According to r2SCAN+rVV10, triclinic C40H24N2Ni2O10 [#2] has a CBM effective mass of 28.00 m0.

At the DFT-r2SCAN level, monoclinic Nb8C3N2 [#12] shows a Drude plasma frequency of 3.53 eV, a square root of the mean-square Fermi velocity of 4.36 ×10⁵ m/s, a product of electrical resistivity ρ and carrier mean free path λ of 18.2 ×10⁻¹⁶ Ω m², a lowest free-carrier plasma energy of 3.24 eV, a maximum Drude plasma frequency of 3.68 eV and a resistivity–mean free path product along the best axis of 16.8 ×10⁻¹⁶ Ω m².